Simulation summary

At the r2SCAN on HSE06 geometries level, C on N's site next to Zr on Al's site in wurtzite AlN in P63mc (charge +1, spin 1/2, about C3v symmetry) shows a summed spin population Σρ(Al) of 0.02 electrons, a summed spin population Σρ(C) of 0.64 electrons, a summed spin population Σρ(N) of 0.20 electrons and a summed spin population Σρ(Zr) of 0.14 electrons.

According to r2SCAN on HSE06 geometries, a defect pair of a gallium substitutional on aluminum and a chlorine substitutional on oxygen in α-Al₂O₃ in R3̄c (q = +2, S = 1/2, approximately C1 symmetry) has a summed spin population Σρ(Al) of -0.02 electrons, a summed spin population Σρ(Cl) of 0.01 electrons, a summed spin population Σρ(Ga) of 0.00 electrons and a summed spin population Σρ(O) of 1.01 electrons.